Simulation summary

When yttrium-doped wurtzite Ga0.75Sc0.25N (4.17% of cation sites) (relaxed lattice parameters and positions (zero stress), one Ga34Sc12Y2N48 SQS, no configurational averaging) is calculated with HSE06 on r2SCAN+rVV10 geometries (remark: this method missed its lab check), the calculated energy gap (counting any defect levels) is 3.6 eV. We ran HSE06 on r2SCAN+rVV10 geometries on AlN (wurtzite) (stress-free, lowest unconstrained path found for polarization reversal in 48 formula units) and found that its calculated energy gap (at the transition state) is 5.1 eV. We ran HSE06 on r2SCAN+rVV10 geometries on antipolar o-ZrO2 (Pbca) with 6.25% Ca cation substitution compensated by 3.12% vacancies on the O sublattice (relaxed lattice parameters and positions (zero stress), one Zr30Ca2O62 SQS, no configurational averaging) (remark: not checked against measurements) and found that its calculated energy gap (counting any defect levels) is 5.1 eV. When rutile TiO2 with 3 Ti replaced by Ce in a supercell of 8 formula units (single SQS, zero stress, space group C2) is calculated with HSE06 on r2SCAN+rVV10 geometries (remark: not checked against measurements), the calculated energy gap is 3.5 eV. When Pca2₁ Hf0.5Zr0.5O2 with 6.25% Ga on cation sites, compensated by vacancies on 1.56% of O sites ((001) film, in-plane biaxial strain +1%, a single quasi-random Hf15Zr15Ga2O63 configuration, best (lowest) unconstrained path found for reversing P in 32 f.u.) is calculated with HSE06 on r2SCAN+rVV10 geometries, the calculated energy gap (at the transition state) is 5.0 eV. We ran HSE06 on r2SCAN+rVV10 geometries on antipolar o-Hf0.5Zr0.5O2 (Pbca) with 18.8% In cation substitution compensated by 4.69% vacancies on the O sublattice (relaxed lattice parameters and positions (zero stress), one Hf13Zr13In6O61 SQS, no configurational averaging) (remark: not checked against measurements) and found that its calculated energy gap (counting any defect levels) is 4.3 eV. When tetragonal (P42/nmc) HfO2 with Y on 6.25% of the cation sites and Ta on 6.25% of the cation sites (stress-free, one quasi-random Hf28Y2Ta2O64 cell) is calculated with HSE06 on r2SCAN+rVV10 geometries (remark: not checked against measurements; the tetragonal cell is distorted, and is tetragonal only on average), the calculated energy gap (counting any defect levels) is 5.5 eV. We ran HSE06 on r2SCAN+rVV10 geometries on the head-to-tail 90° domain wall on (101) in polar orthorhombic (Pca21) Hf0.75Zr0.25O2 (a twin that exchanges a and c, by the operation (c,-b,a), cations ordered with one Zr in each 12-atom cell) (remark: not checked against measurements) and found that its calculated energy gap (of a single domain, on the supercell's k-mesh) is 5.8 eV, its calculated energy gap (with the walls, on the supercell's k-mesh) is 5.4 eV, its ΔE_VBM relative to a single domain is 0.30 eV, its conduction-band edge shift relative to a single domain is -0.03 eV and its size of the potential step across the wall is 0.25 eV. We ran r2SCAN+rVV10 on the 180° domain wall on (31-40) in wurtzite LiI (an IDB* with a kink every 3½ cells, whose step moves those kinks, at -3% biaxial strain across the polar axis) (remark: not checked against measurements; small changes of the gap are unreliable) and found that its calculated energy gap (of a single domain, on the supercell's k-mesh) is 5.0 eV, its calculated energy gap (with the walls, on the supercell's k-mesh) is 5.0 eV, its ΔE_VBM relative to a single domain is 0.01 eV and its conduction-band edge shift relative to a single domain is 0.01 eV. When wurtzite AlN co-doped with Ca (8.33% of cation sites) and Zr (8.33% of cation sites) (relaxed lattice parameters and positions (zero stress), one Al40Ca4Zr4N48 SQS, no configurational averaging) is calculated with HSE06 (remark: this method missed its lab check), the calculated energy gap (counting any defect levels) is 3.5 eV. When wurtzite ZnO co-doped with Li (4.17% of cation sites) and Ga (4.17% of cation sites) (zero stress, single Zn44Li2Ga2O48 SQS, homogeneous polarization switching via the nonpolar h-BN-like phase) is calculated with HSE06 on r2SCAN+rVV10 geometries, the calculated energy gap (at the transition state) is 2.6 eV. When wurtzite Al0.75Sc0.25N with Be on 12.5% of the cation sites and compensating vacancies on 4.17% of the N sites (stress-free, one quasi-random Al30Sc12Be6N46 cell) is calculated with HSE06 (remark: this method missed its lab check), the calculated energy gap (counting any defect levels) is 3.4 eV. We ran HSE06 on r2SCAN+rVV10 geometries on a rocksalt (RS) Al0.75Sc0.25N supercell with substitutional doping of 4.17 Zn per 100 cations and 4.17 O per 100 anions (relaxed lattice parameters and positions (zero stress), one Al34Sc12Zn2N46O2 SQS, no configurational averaging) (remark: this method missed its lab check) and found that its calculated energy gap (counting any defect levels) is 3.1 eV. When polar orthorhombic (Pca21) Hf0.5Zr0.5O2 with Ti on 18.8% of the cation sites (no applied stress, one quasirandom Hf13Zr13Ti6O64 supercell, lowest-energy route found for polarity inversion of 32 f.u., path unconstrained) is calculated with HSE06 on r2SCAN+rVV10 geometries, the calculated energy gap (at the transition state) is 4.7 eV. We ran HSE06 on r2SCAN+rVV10 geometries on polar orthorhombic (Pca21) HfO2 with Sn on 6.25% of the cation sites (no applied stress, one quasirandom Hf30Sn2O64 supercell, single-domain homogeneous reversal, Pbcm-mediated, O crossing from one side of the cation planes to the other) and found that its calculated energy gap (at the transition state) is 5.5 eV. When lutetium-doped wurtzite Al0.83Sc0.17N (12.5% of cation sites) (relaxed lattice parameters and positions (zero stress), one Al34Sc8Lu6N48 SQS, no configurational averaging) is calculated with HSE06 on r2SCAN+rVV10 geometries (remark: this method missed its lab check), the calculated energy gap (counting any defect levels) is 4.7 eV. We ran HSE06 on r2SCAN+rVV10 geometries on indium-doped wurtzite AlN (8.33% of cation sites) ((0001) film, in-plane biaxial strain -2%, a single quasi-random Al44In4N48 configuration, best (lowest) unconstrained path found for reversing P in 48 f.u.) and found that its calculated energy gap (at the transition state) is 4.4 eV. When polar orthorhombic (Pca21) Hf0.5Zr0.5O2 with Al on 6.25% of the cation sites and Ta on 6.25% of the cation sites (stress-free, one quasi-random Hf14Zr14Al2Ta2O64 cell) is calculated with HSE06 on r2SCAN+rVV10 geometries (remark: not checked against measurements), the calculated energy gap (counting any defect levels) is 5.4 eV. We ran HSE06 on r2SCAN+rVV10 geometries on rutile TiO2 ((001) film clamped to the lattice of RhO2, space group P42/mnm) (remark: not checked against measurements) and found that its calculated energy gap is 3.5 eV. We ran HSE06 on r2SCAN+rVV10 geometries on wurtzite AlN with B on 16.7% of the cation sites ((0001) film at -3% biaxial strain, one quasi-random Al40B8N48 cell, uniform polarization reversal through the layered hexagonal structure) and found that its calculated energy gap (at the transition state) is 4.4 eV. We ran HSE06 on r2SCAN+rVV10 geometries on monoclinic HfO2, space group P21/c, doped with magnesium (3.12% of cation sites) and containing 1.56% compensating oxygen vacancies (in-plane cell vectors of the polar phase's (001) plane scaled by -2% biaxial strain, own orientation of lowest energy, one special quasi-random Hf31MgO63 cell) (remark: not checked against measurements) and found that its calculated energy gap (counting any defect levels) is 5.6 eV. We ran HSE06 on r2SCAN+rVV10 geometries on calcium-doped wurtzite ZnO (8.33% of cation sites) ((0001)-oriented film at -3% biaxial strain, single Zn44Ca4O48 special quasirandom structure) (remark: this method missed its lab check) and found that its calculated energy gap (counting any defect levels) is 2.7 eV. We ran PBEsol on wurtzite AlN with Ca on 8.33% of the cation sites and Ti on 8.33% of the cation sites ((0001) film at 0% biaxial strain, one quasi-random Al40Ca4Ti4N48 cell) (remark: the same calculation in HSE06 missed its lab check) and found that its calculated energy gap (counting any defect levels) is 1.7 eV. We ran HSE06 on r2SCAN+rVV10 geometries on rutile TiO2 (I-4 structure, constrained to the WO2 lattice in the (001) film plane) (remark: not checked against measurements) and found that its calculated energy gap is 4.0 eV.